| compound | space group | method | calculated band gap [eV] |
|---|---|---|---|
| rhombohedral GeTiO3 | No. 148 | HSEsol | 2.06 |